Bi1 Cu1 O1 S1 (space group #129) by AFQMC on cohesion (against r²SCAN) -> change in cohesive energy on going from DFT to auxiliary-field QMC -0.03 eV atom⁻¹
Ta5N6 (space group P63/mcm), compare: mixture by BEEF-vdW -> E_f (BEEF-vdW) -1.036 eV atom⁻¹, BEEF-vdW ensemble standard deviation of the formation energy 0.210 eV atom⁻¹, spread of ΔE = E − E(competing-phase mixture) 39 meV per atom, share of ensemble functionals that energetically favor it over the mixture of competing phases 40 %